Calculated properties

According to DFT-LDA, Ba3HfZr2O9 (space group Amm2) (on the lattice of Ba3HfTi2O9) (remark: doubtful) has a direction-averaged hole mass m<sub>h</sub> (harmonic mean) of 1.136 m_e. According to GFN1-xTB (tight binding), zinc-blende CuCl (space group F-43m) has a direction-averaged hole mass m<sub>h</sub> (harmonic mean) of 2.404 m_e. In the lab, it shows a hole mass of 2 m_e (from emission band temperature shift, exciton-electron collision emission). At the r2SCAN+D3(BJ) level, rhombohedral LaAgSeTe (space group R3m) (remark: doubtful: the cell's symmetry or starting geometry may have kept it from a lower structure) shows a direction-averaged hole mass m<sub>h</sub> (harmonic mean) of 0.645 m_e. According to RPBE, tetragonal barium aluminum tantalate (Ba<sub>2</sub>AlTaO<sub>6</sub>) (space group P4/mmm) (+2% biaxial strain in the (001) plane, other dimensions held) (remark: doubtful) has a direction-averaged hole mass m<sub>h</sub> (harmonic mean) of 1.398 m_e. At the SCAN level, trigonal rubidium hexafluorostannate (Rb<sub>2</sub>SnF<sub>6</sub>) (space group P-3m1) (on the lattice of Rb2GeF6) (remark: doubtful) shows a direction-averaged hole mass m<sub>h</sub> (harmonic mean) of 5.783 m_e. According to r²SCAN, rutile titania (space group P4<sub>2</sub>/mnm) (-0.8% uniaxial strain along [001]) has a direction-averaged hole mass m<sub>h</sub> (harmonic mean) of 2.906 m_e, a strain energy E<sub>s</sub> of 0.853 meV per atom and a uniaxial stress (+ tensile, − compressive) of -3.318 GPa. Measurements on unstrained TiO2 (anatase, I41/amd) find a hole mass of 0.8 m_e (298 K). According to DFT-LDA, rhombohedral ordered Ge<sub>0.625</sub>Si<sub>0.375</sub> (space group R3m) has a direction-averaged hole mass m<sub>h</sub> (harmonic mean) of 0.108 m_e. At the GGA-PBEsol level, willemite-II silicon nitride (space group I-43d) (remark: doubtful) shows a direction-averaged hole mass m<sub>h</sub> (harmonic mean) of 1.312 m_e. At the GGA-PBEsol level, trigonal TiSi<sub>3</sub>O<sub>8</sub> (space group P3) (at 1.5 GPa) shows a direction-averaged hole mass m<sub>h</sub> (harmonic mean) of 1.911 m_e. At the GGA-PBEsol level, monoclinic Y<sub>2</sub>CdZrO<sub>6</sub> (space group P2<sub>1</sub>/c) shows a direction-averaged hole mass m<sub>h</sub> (harmonic mean) of 1.311 m_e. According to GGA-PBE, Cu2GaAlS4 (space group I-4) (+1.5% biaxial strain in the (001) plane) has a direction-averaged hole mass m<sub>h</sub> (harmonic mean) of 0.533 m_e, a strain energy E<sub>s</sub> of 2.304 meV per atom and an avg. in-plane stress (+ = tension) of 1.330 GPa. According to r²SCAN, cubic potassium bromide (KBr) (space group Fm-3m) (on the lattice of KCl) has a direction-averaged hole mass m<sub>h</sub> (harmonic mean) of 1.146 m_e.